DFT results

Compound	Symmetry	System	Theory	Mean bond length at the V site for 6-fold coordination [Å]
TaVNbCN2	Amm2	1/1 superlattice	r2SCAN	2.079
TaVNb2As2P2	Pmm2	1/1 superlattice	PBEsol	2.475